First-principles data

compound & case & theory & remark & dissociation energy D_0 [eV] \\
\hline
the gas-phase dissociation ZrCl3(Me-amd)⁻ → ZrCl3⁻ + Me-amd & Me-amd: N,N'-dimethylacetamidinato & ωB97M-V//ωB97X-D3(BJ) & not checked against measurements; a ground state's spin is unsure & 4.18 \\
gas-phase dissociation Ru(cod)⁺ → Ru⁺ + cod & cod: 1,5-cyclooctadiene & ωB97M-V//ωB97X-D3(BJ) & not checked against measurements; far from the other functionals; an atom's spin-orbit lowering may be too small & 3.70 \\
gas-phase dissociation AlCl2(OCH2CF3)⁺ → AlCl2 + OCH2CF3⁺ (rearranged) & - & ωB97M-V//ωB97X-D3(BJ) & not checked against measurements & 2.35 \\
gas-phase dissociation NEtMe2⁺ → CH3N(CH2)CH2CH3 + H⁺ & parent molecule: ethyldimethylamine & ωB97M-V//ωB97X-D3(BJ) & not checked against measurements & 9.72 \\
loss of H⁺ from gas-phase ZrH$_{2}$Cl⁺ leaving neutral ZrHCl & - & ωB97M-V//ωB97X-D3(BJ) & not checked against measurements & 9.10 \\
gas-phase dissociation RhMe2⁺ → RhMe + CH3⁺ & - & ωB97M-V//ωB97X-D3(BJ) & not checked against measurements; a ground state's spin is unsure & 4.04 \\
the gas-phase dissociation TaHF3⁻ → TaF3⁻ + H & - & ωB97M-V//ωB97X-D3(BJ) & not checked against measurements & 3.11 \\
loss of F⁺ from gas-phase InF(OH)$_{2}$⁺ leaving neutral In(OH)$_{2}$ & - & ωB97M-V//ωB97X-D3(BJ) & not checked against measurements & 11.34 \\
gas-phase dissociation MgCl(OiPr)⁻ → MgCl + OiPr⁻ & - & ωB97M-V//ωB97X-D3(BJ) & not checked against measurements & 3.02 \\
MnI(CO)$_{2}$⁺ → CO⁺ + MnI(CO) (gas phase) & - & ωB97M-V//ωB97X-D3(BJ) & not checked against measurements & 7.94 \\
gas-phase elimination of atomic chlorine from IrClBr$_{2}$⁺ yielding IrBr$_{2}$⁺ & - & ωB97M-V//ωB97X-D3(BJ) & not checked against measurements; a ground state's spin is unsure & 2.75 \\
gas-phase reaction RhOCl⁻ → RhCl⁻ + O & - & ωB97M-V//ωB97X-D3(BJ) & not checked against measurements; unsure, as CCSD(T) disagrees; spin-contaminated & 5.05 \\